DFT results

compound & space group & case & method & cubic anharmonic force as a percentage of the harmonic force at classical thermal displacements & four-phonon share of heat-carrying phonon scattering in per cent & percentage of lattice thermal conductivity from wave-like tunnelling \\
\hline
AgScTe2O8 & Cmmm & at 600 K & r2SCAN & 22 & 15 & 17 \\
Zn2SnO4 & #65 & temp. 300 K & r2SCAN & 17 & 14 & 3 \\
Sm2O2S & #164 & temp. 600 K & r2SCAN & 21 & 8 & 2 \\
LiSr2NH2 & #62 & temp. 300 K & r2SCAN & 20 & 8 & 8 \\
Ta2PdSe2S4 & C2/m & at 600 K & r2SCAN+rVV10 & 22 & 11 & 2 \\
AlCr5Se8 & #216 & temp. 600 K & r2SCAN & 25 & 9 & 4 \\
ordered Sn0.5Ge0.5O2 & #65 & temp. 600 K & r2SCAN & 17 & 8 & 3 \\
Mg4V2O9 & #165 & temp. 300 K & r2SCAN & 15 & 13 & 18 \\